Simulation summary

Q: What does PBEsol + Boltzmann transport with a constant mean free path give for filled skutterudite BaOs4Sb12 (r2SCAN-relaxed structure) (remark: the same calculation in r2SCAN missed its lab check)?
A: The Hall carrier density at 295 K from the absolute value of the average Hall coefficient is 1.27 ×10²² cm⁻³ and the Hall mobility per nm of mean free path at 295 K is 1.49 cm² V⁻¹ s⁻¹.

Task: estimate the HSE06-D3(BJ)//r²SCAN+rVV10 with a CCSD(T) cluster correction result for the etch step (*O)3SiH + HF(g) + NH3(g) → (*O)2SiHF + *OH + NH3(g) (HF breaking the Si-O back bond, with NH3 as the proton's relay) on α-cristobalite SiO2(101) with 4.9 Si-H per nm² (1.63 nm² cell) (remark: r2SCAN+rVV10 missed its lab check on barriers; a higher saddle may lie on the way; the saddle covers only a later part of the step).
Answer: reaction barrier measured from the adsorbed initial state 0.63 eV and E(TS) − E(separated reactants) -0.17 eV

Task: estimate the rev-vdW-DF2 result for the reaction MoH2(EtCp)2(g) + 2 NH3(g) → Mo(s) + 6 C2H4(g) + 2 HCN(g) (remark: this method missed its lab check, putting depositions too far uphill).
Answer: electronic energy change of the reaction, ΔE 6.58 eV, reaction Gibbs energy at 200 °C with all gaseous species at partial pressures of 1 bar 2.01 eV, reaction Gibbs energy at 300 °C with all gaseous species at partial pressures of 1 bar 1.14 eV and reaction Gibbs energy at 400 °C with all gaseous species at partial pressures of 1 bar 0.29 eV

Q: What does r2SCAN meta-GGA give for an O atom (bonded to 1 In and 3 Zn; 3.57 Å from the defect) at an O vacancy holding two H (charge 0; as two H on metals; the missing O was bonded to 1 In and 3 Zn; nearest metals Zn at 2.0 Å, Zn at 2.1 Å, In at 2.4 Å, Zn at 2.6 Å and Zn at 2.6 Å) in amorphous In-Zn mixed oxide with a molar In-to-Zn ratio of 1:5 (remark: not checked against measurements; a learned potential made the glass; with the core hole its sign may differ)?
A: The initial-state ΔBE(O 1s) vs. the O mean in the defect-free film is 0.31 eV and the initial-state ΔBE(O 1s) vs. the same atom without the defect is -0.05 eV.

Task: estimate the LC-ωPBE-D3(BJ)/SMD//B3LYP-D4 with no outer waters result for the aqueous conversion of [Ga(HO2)2(H2O)4]⁺ (octahedral, singlet, ligand bound by 2 O, protonated at O ×2) to [Ga(HO2)2(H2O)3]⁺ (trigonal bipyramidal, singlet, ligand bound by 2 O, protonated at O ×2) (balanced by liquid water; ligand, in any protonation state: peroxide) (remark: not checked against measurements).
Answer: standard Gibbs energy difference (products − reactants) at 25 °C 10.3 kJ mol⁻¹

Q: What does PBEsol ΔSCF on r²SCAN+rVV10 geometries give for a surface Al atom (bonded to 3 O; 0.5 Å below the surface's top heavy atom) of bare amorphous Al2O3 (remark: one small patch, and a learned potential made the glass)?
A: The Al 2p3/2 binding energy shift relative to the substrate peak is 0.05 eV.

Q: What does HSE06 hybrid DFT give for a-Ga-Zn-O (Ga:Zn = 5:1) containing an O_i defect (at a site where it rests at charge 0 as a peroxide ion, with O bonded to Ga at 2.00 Å, Zn at 2.32 Å, and O bonded to Ga at 1.89 Å, Ga at 1.93 Å, Fermi level at the conduction band minimum, against ½O2) (remark: a learned potential made the glass; not checked against measurements, and a related check on crystals missed; one site in one model)?
A: The charged-state formation energy (q = 0) is 1.09 eV and the charged-state formation energy (q = -2) is -2.32 eV.

Q: What does HSE06-D3(BJ)//r²SCAN+rVV10 give for the reaction N-H* + RuCp2 → N-Ru(C5H5)* + CpH (RuCp2 = bis(cyclopentadienyl)ruthenium) at a full inhibitor layer of acetylacetone (enol) (bound by Hacac + NH2* → C5H7O2* + NH3; 3.4 per nm²), less one molecule per cell, on a-Si3N4 with an areal density of 4.3 per nm² for NH2 and 4.3 per nm² for NH (1.16 nm² periodic slab model) (remark: not checked against measurements; its edge-sharing tetrahedra may be unusually reactive; one patch of a glass that a learned potential made; the slab has a lower form)?
A: The apparent barrier (transition state vs. separated reactants) is 3.34 eV, the energy barrier with respect to the adsorbed state is 4.08 eV, the ΔETS, inhibited minus uninhibited surface, each at its best site is 1.48 eV, the energy change of reaction from isolated reactants to adsorbed products is 2.61 eV and the reaction energy to the fully separated products, referenced to the separated reactants is 2.70 eV.

Q: What does PBEsol + Landauer transport give for the C11b MoSi2(110) / 28.2 O atoms per nm² / C11b MoSi2(110) junction (listed from the bottom up, close-packed rows parallel) (remark: the same calculation in r2SCAN missed its lab check on sharp joins of pure metals; an idealized interface; sensitive to the cell, as the crystal has few channels; tunneling, so only an order of magnitude; a lower structure may exist)?
A: The RA product is 6320 fΩ m², the R̄ is 99.9 % and the Landauer G/A is 0.0001581 ×10¹⁵ S/m².

Task: estimate the r²SCAN+rVV10 result for Si-substituted Pca2₁ ZrO2, 6.25% of cation sites (biaxially strained (-1%) (111) film, single Zr30Si2O64 SQS, coherent polarization reversal by exchange of the polar and nonpolar spacer layers).
Answer: average displacement of the anions with respect to the cations 0.436 angstrom and path-averaged dynamical charge of the anion -1.95 e

Q: What does ωB97M-V//r²SCAN+rVV10 give for HNMe2 adsorbed on hydroxylated β-Ga2O3(010), with 5.8 terminal OH and 5.8 bridging OH per nm² (not dissociated, surface concentration 0.73E14 cm-2) (remark: not checked against measurements)?
A: The adsorption energy, negative when adsorption is favourable is -1.31 eV.

Q: What does transition-state theory on PBE0-D3(BJ) with Lindemann falloff give for the gas-phase reaction Al(CH3CH(CH2)CH3)2Cl → AlH(CH3CH(CH2)CH3)Cl + CH3C(CH2)CH3 (remark: the same calculation in ωB97M-V missed its lab check on main-group rates; the saddle lies below the separated products)?
A: The log10 of the rate constant in s⁻¹ at 300 °C in 100 Pa of N2 is 3.0.

Q: What does DFT (PBEsol) give for a single copper adatom on Ru(0001) whose surface layer is a quarter Zr (remark: the same calculation in r2SCAN+rVV10 missed its lab check on metal adatoms; the added element's arrangement is assumed)?
A: The adsorption energy relative to the free atom (negative = bound) is -3.955 eV.

Task: estimate the ωB97M-V//r²SCAN+rVV10 result for the reaction La* + 3 Cl* + TMEDA(g) → La vacancy + LaCl3(TMEDA)(g) (TMEDA = tetramethylethylenediamine) at a top La atom (originally bonded to 8 Cl) on LaCl3 surface with (10-10) orientation (in-plane supercell area: 1.96 nm2) (remark: not checked against measurements).
Answer: overall reaction energy per atom removed 3.11 eV

Task: estimate the r²SCAN+rVV10 on r²SCAN geometries result for an additional lithium atom in the amorphous MgAl2O4 matrix (EF = (E_VBM + E_CBM)/2) (remark: not checked against measurements; a learned potential made the glass).
Answer: most stable charge state 1 e

Q: What does HSE06 hybrid DFT give for interstitial W in HfZrO4 (space group P-1) (an ordered alloy) (remark: a lower state may be missing; a further charge may be stable; this method missed its lab check)?
A: The most positive stable charge state is 6 e and the lower end of the stable charge-state range is 0.00 e.

Q: What does r2SCAN meta-GGA give for an O atom (bonded to 2 Ga and 2 Zn; 3.67 Å from the defect) at an O vacancy (charge 0; the missing O was bonded to 2 Ga and 2 Zn; nearest metals Zn at 1.7 Å, Ga at 1.8 Å, Ga at 1.8 Å, Zn at 2.6 Å and Zn at 3.1 Å) in amorphous Ga-Zn mixed oxide with a molar Ga-to-Zn ratio of 1:1 (remark: such values missed their lab check; a learned potential made the glass)?
A: The ¹⁷O NMR quadrupolar coupling parameter C_Q is -3.26 MHz and the asymmetry parameter of the nuclear quadrupole interaction is 0.27.

Q: What does RPBE//r²SCAN+rVV10 give for the reaction Br(g) → Br(surface) on clean Al(110) surface after uptake of 2.2 Br atoms/nm² (in-plane supercell area: 0.90 nm2) (remark: r2SCAN+rVV10 missed its lab check)?
A: The average reaction energy from zero to this coverage is -2.89 eV.

Q: What does PBE0-D3(BJ)//ωB97X-D3(BJ) give for the gas-phase DEA reaction MoOCl(OH) + e⁻ → MoCl(OH) + O⁻ (remark: not checked against measurements)?
A: The Eth (thermochemical, 0 K) is 5.12 eV.

Q: What does r²SCAN+rVV10 give for the reaction H(g) + SiH3* → SiH2* + H2(g) (abstraction by a radical) at a surface Si atom on otherwise H-passivated 4H-SiC(11-20) (H adsorbed on a neighbouring C atom, 1.07 nm² slab cell)?
A: The ΔE_ZPE of the overall reaction, from separated reactants to separated products is 0.02 eV.

Task: estimate the r²SCAN+rVV10 on r²SCAN geometries result for an extra Al atom in amorphous MgSiO3 (charge 0, mean over cells) (remark: not checked against measurements; a learned potential made the glass; charge or spin leaves the guest in some cells; may be too low, as a lower state was found).
Answer: barrier for 10 Å migration out of its deepest site 3.66 eV

Q: What does r²SCAN+rVV10//rev-vdW-DF2 give for the reaction Mo((CH3)3CNH)((CH3)3CN)(NH2)* → Mo((CH3)3CNH2)((CH3)3CN)(NH)* on Mo/N-terminated β-Mo2N(001) (remark: the same calculation in rev-vdW-DF2 missed its lab check; the program warned about an electronic state)?
A: The barrier height from the adsorbed reactant to the transition state is 1.57 eV.

Task: estimate the HSE06 on r²SCAN geometries result for a Ga atom (bonded to 4 O; 2.42 Å from the defect) at an O vacancy (charge +2; the missing O was bonded to 1 In, 1 Ga and 1 Zn; nearest metals Zn at 2.1 Å, Ga at 2.4 Å, In at 2.5 Å, In at 3.0 Å and Zn at 3.0 Å) in a-In–Ga–Zn–O with cation ratio In:Ga:Zn = 4:2:3 (remark: such values missed their lab check; a learned potential made the glass).
Answer: ⁷¹Ga quadrupole coupling constant (C_Q) 32.2 MHz

Task: estimate the LAK on r²SCAN geometries result for heavily doped InP (F-43m) with 1.56% substitution of In by Cd ([Cd] = 3.1×10²⁰ cm⁻³) (neutral dopant repeated periodically, cell clamped at the dopant-free r2SCAN+rVV10 lattice, SO coupling ignored) (remark: not checked against measurements).
Answer: M_rms·V_cell for dopant scattering of holes (q = 0.46 Å⁻¹, states 0.16 eV from Ev) 47 eV Å³

Task: estimate the r²SCAN-D4/SMD//B3LYP-D4 result for the aqueous cleavage of the Si-O bond of Si(CH3)2(OSi(CH3)3)-OSi(CH3)3 by OH⁻ (3 added explicit waters, c(etchant) = 1 mol/L, along the associative path) (remark: this method missed its lab check).
Answer: Gibbs free energy barrier at 25 °C (largest rise from the reactants or any preceding minimum) 90.4 kJ mol⁻¹ and per-bond log10 TST rate (rate in s⁻¹) for 1 M etchant at T = 25 °C -3.0

Q: What does scalar-relativistic Hartree-Fock give for an isolated pair of neutral Na and Hg atoms (lowest electronic state found, relative to the separate atoms) (remark: not checked against measurements)?
A: The interatomic potential at 0.25 Å is 8399.2 eV, the interatomic potential at 0.3 Å is 5389.2 eV, the interatomic potential at 0.35 Å is 3636.0 eV, the interatomic potential at 0.4 Å is 2549.5 eV, the interatomic potential at 0.45 Å is 1831.0 eV and the interatomic potential at 0.5 Å is 1336.0 eV.

Q: What does LAK on r²SCAN geometries give for a Ga atom (bonded to 5 O; 3.68 Å from the defect) at interstitial H (charge +1; as a hydroxyl; nearest metals Zn at 2.3 Å, In at 2.6 Å, Ga at 2.6 Å, Zn at 2.7 Å and In at 3.0 Å) in amorphous InGaZnO4 (cooled at 270 K/ps) (remark: such values missed their lab check; a learned potential made the glass)?
A: The ⁷¹Ga quadrupole coupling constant (C_Q) is -9.6 MHz.

Q: What does scalar-relativistic r²SCAN give for the helium–magnesium neutral-atom pair in isolation (lowest-energy state found, μ > 0 for Mg(δ+) polarity)?
A: The dipole moment μ at an interatomic distance of 3.25 Å is -0.31 D.

Q: What does HSE06 hybrid DFT give for interstitial H near the a-HfO2/a-In2O3 interface (z = 3.0 Å into a-HfO2 (z = 0 at interface 2), nearest bonded atoms 1 O at q = +1 and 3 Hf at q = -1) (remark: one site in one model)?
A: The spin-only total magnetic moment of the supercell, charge state -1 is 0.00 Bohr magnetons, the nearest-neighbour distance of the H atom (H–Hf), q = -1 is 2.109 angstrom and the IAO charge of the H atom, charge state -1 is -0.33 e.

Q: What does ωB97M-V/C-PCM//B3LYP-D4 give for the aqueous cleavage of the Si-N bond of SiF3-NHSiH3 (a cluster model of silicon nitride) by HF with H3O⁺ (3 further explicit waters, etchant at 1 mol/L, its parts already together, associative path) (remark: this method missed its lab check; in ωB97M-V/SMD it lies below a neighboring minimum, so is no barrier from that side)?
A: The relative free energy of the second transition structure (H transfer) at 25 °C, with the sum of the isolated reactants set to zero is 41.4 kJ mol⁻¹.

Q: What does B3LYP-D4/C-PCM give for the first transition state in the aqueous cleavage of the Si-Si bond of SiH-Si at a corner of a ten-atom cage cut from silicon and capped with H, as on a (111) face (a cluster model of silicon) by OH⁻ (3 further explicit waters, etchant at 1 mol/L, direct path with no adduct; at this point: Si-O forms, Si-Si breaks and H transfer)?
A: The Si–Si(leaving group) distance is 2.460 angstrom, the magnitude of the imaginary wavenumber is 424 1/cm, the forming Si–O bond distance is 2.158 angstrom and the forming bond–leaving group bond angle is 174 deg.

Task: estimate the HSE06 hybrid DFT result for an interstitial F atom adjacent to a Si-site vacancy (F_i–V_Si) in zinc-blende SiGe (ordered compound, not a random alloy, M_tot(q = +1) = 0 μB, M_tot(q = 0) = 1 μB) (remark: the same atoms are lower as another defect; such values missed their lab check).
Answer: Franck–Condon shift dFC in charge state +1, from the geometry of charge state 0 0.19 eV, HR factor, q = +1, starting at the q = 0 geometry 16, effective phonon energy ħΩ in charge state +1, along the +1/0 configuration coordinate 12 meV, Franck–Condon shift dFC in charge state 0, from the geometry of charge state +1 0.14 eV, HR factor, q = 0, starting at the q = +1 geometry 12 and effective phonon energy ħΩ in charge state 0, along the +1/0 configuration coordinate 12 meV